Computed values

At the AM05 level, Y2CdP2Br2 in R3m shows a hole mass (harmonic mean over directions) of 1.680 m_e.